{"formula": "intermediate of the gas-phase reaction Ru(cyclo[CHCHCHCHN])(EtCp) + Si(NH2)4 → Ru(cyclo[CHCHCHCHN])(NH2) + Si(NH2)3(cyclo[C(CH2CH3)CHCHCHCH])", "case": "singlet, with both the old and the new bonds; second reactant: a molecular model of an amino group; surface modeled: silicon nitride", "xc": "PBE0-D3(BJ)//ωB97X-D3(BJ)", "remark": "not checked against measurements", "enthalpy relative to the separated reactants at 298 K [kJ mol⁻¹]": 190.4}
{"formula": "the product complex of the gas-phase protolysis PtF6 + (CH3)3CNH2 → Pt((CH3)3CNH)F5 + HF", "case": "triplet", "xc": "r2SCAN-D4//ωB97X-D3(BJ)", "remark": "not checked against measurements; strong spin-orbit coupling is left out", "enthalpy relative to the separated reactants at 298 K [kJ mol⁻¹]": -246.4}